Calculated properties

compound  system  functional  remark  stable charge across the gap of amorphous InGaZnO4 [e]
oxygen-vacancy–hydrogen complex near the amorphous SiO2/amorphous InGaZnO4 interface (model no. 2)  within non-crystalline InGaZnO4, 3.2 Å from interface no. 1  r²SCAN  one site in one model; shallow levels aren't counted; the passivant doesn't stay bonded at the defect; includes a wider rearrangement of the stack  3
O vacancy in the vicinity of the a-InGaZnO4/a-Al2O3 interface  site with 2 Al and 2 In neighbors in amorphous Al2O3, 0.4 Å away from interface 2  HISS  one site in one model; shallow levels aren't counted; includes a wider rearrangement of the stack; a lower structure may be missing  2
hydrogen interstitial close to the amorphous HfO2/amorphous InGaZnO4 interface  on the a-HfO2 side, 5.6 Å from interface 2, bonds: 1 O at charge +1, 2 Hf at charge -1  HSE  one site in one model; shallow levels aren't counted  1